Calculated properties

At the transition-state theory on ωB97M-V//r²SCAN+rVV10 level, the reaction O-H* + Ru(C6H6)(chd) → O-Ru(C6H6)(chd·H)* (Ru(C6H6)(chd) = (benzene)(1,3-cyclohexadiene)ruthenium) on amorphous Ta2O5 with 4.7 OH per 100 Å² of surface (in-plane cell area 1.27 nm², pressure of the gas 10 Pa) (remark: r2SCAN+rVV10 missed its lab check on sticking probabilities; a lower path may exist; one patch of a glass that a learned potential made; the slab has a lower form) shows an Arrhenius activation energy at 250 °C, relative to the adsorbed state of 0.61 eV, a log k (base 10, k in s⁻¹) for the surface reaction from the adsorbed state at 250 °C of 6.6 and a log10(forward TOF / s⁻¹) at 250 °C, without the back reaction of 4.0.
At the transition-state theory on r²SCAN+rVV10 level, the reaction O-H* + Hf(NMe2)4 → O-Hf(NMe2)3* + HNMe2 (Hf(NMe2)4 = tetrakis(dimethylamido)hafnium) at a full inhibitor layer of trimethoxy(propyl)silane (bound by Si(nPr)(OMe)3 + H* → SiC5H13O2* + CH4O; 2.3 per nm²) on hydroxylated monoclinic ZrO2(-111), with 4.5 bridging OH per nm² (1.33 nm² cell, gas at 10 Pa) (remark: not checked against measurements; from a constrained structure, not a true saddle; with estimated vibrations) shows an Arrhenius activation energy at 250 °C, relative to the adsorbed state of 3.65 eV, a log10 of the forward prefactor in s⁻¹ at 250 °C, with the adsorbed state as the initial state of 7.1, a log k (base 10, k in s⁻¹) for the surface reaction from the adsorbed state at 250 °C of -28.1 and a log10 of the fraction of impinging molecules that react at 250 °C of -41.8.